First-principles data

gas-phase reaction PMe2(iPr) → PMe2 + iPr by a collision-limit estimate on CCSD(T)//PBE0-D3(BJ) (remark: not checked against measurements) -> log10 k∞ (s⁻¹), upper bound, 200 °C -11.7, log10 k∞ (s⁻¹), upper bound, 300 °C -6.2, log10 k∞ (s⁻¹), upper bound, 400 °C -2.3
Al3YN4 in Cm, monoclinic, Cu replacing Y (CuY), atomically ordered alloy by DD-RSH-CAM (remark: this method missed its lab check on levels) -> ZPL of the conduction-band-to-defect transition (initial charge state 0) 2.63 eV, relaxation energy for electron capture in charge state 0 0.74 eV, average phonon energy for electron capture in charge state 0 69 meV, lower limit on the Huang–Rhys factor for electron capture by a center of charge 0 10.7, classical electron capture barrier ΔEb (initial charge 0) 1.21 eV, luminescence band maximum for radiative capture of an electron by the defect with charge 0 1.89 eV